| Crystal | System | Method | Remark | Bader effective charge of chlorine in the ground state [e] | max–min spread in initial-state Cl 2p3/2 chemical shifts among like atoms [eV] |
|---|---|---|---|---|---|
| clean Cu<sub>2</sub>O(111) slab | Cl atom (in Cl3Hf; bonded to Hf, and to Cu of the surface; one of 2 alike) of the adsorbed product of the step HfCl4 → HfCl3* + Cl*, coverage = 0.81/nm2 | r2SCAN on r2SCAN+rVV10 geometries | another termination may be more stable; the surface is metastable, as it has a lower form; the product may have lower forms | -0.59 | 0.15 |